| crystal | method | total energy change from the initial state [eV] |
|---|---|---|
| Si: silicon with 1 N and 2 S added, and 4 Si removed, in charge state +1, structure f0fcea | PBEsol | -0.52 |